Compound, Space group, Functional, Mean phonon frequency (Ga) [cm-1], Mean phonon frequency (Al) [cm-1], Mean phonon frequency (P) [cm-1]
AlGaP2, "R3m, No. 160", r2SCAN, 178, 315, 313